DFT results

When GdCo5 (P6/mmm) is calculated with PBE+U (remark: not the ground state), the density of states within about 0.2 eV of the Fermi level is 1.561 states/eV per atom and the spin polarisation near the Fermi level is -75.40 %.